{"formula": "triclinic C17H12ClNO", "sg": "P-1, #2", "xc": "r2SCAN+rVV10", "occupation n_2p per N atom": 3.7, "nitrogen 2p band centre (filled states only, valence band top at zero) [eV]": -6.39, "occupation n_3p per Cl atom": 5.1, "chlorine 3p band centre (filled states only, valence band top at zero) [eV]": -3.60}
{"formula": "PdSbO4", "sg": "P2/c", "xc": "r2SCAN meta-GGA", "average partial charge on palladium by Bader partitioning [e]": 1.40, "average partial charge on antimony by Bader partitioning [e]": 3.02, "average partial charge on oxygen by Bader partitioning [e]": -1.11}
{"formula": "CoS", "sg": "P63/m", "xc": "HSE06 hybrid DFT", "calculated lowest direct bandgap [eV]": 1.55}
{"formula": "orthorhombic Ru2PdAl3", "sg": "Cmmm, #65", "xc": "r2SCAN meta-GGA", "occupation n_4d per Ru atom": 7.7, "Ru 4d-band center vs. EF (occupied states) [eV]": -2.22, "occupation n_4d per Pd atom": 9.3, "Pd 4d-band center vs. EF (occupied states) [eV]": -3.92, "occupation n_3p per Al atom": 2.0, "Al 3p-band center vs. EF (occupied states) [eV]": -3.96}